Task: estimate the LAK on r²SCAN geometries result for a Ga atom (bonded to 4 O at 1.82 to 1.88 Å) in underdense amorphous InGaZnO4 of density 5.24 g/cm³ (sample 4, generated by quenching, no defect introduced) (remark: such values missed their lab check; a learned potential made the glass).
Answer: ⁷¹Ga quadrupolar coupling constant C_Q 14.6 MHz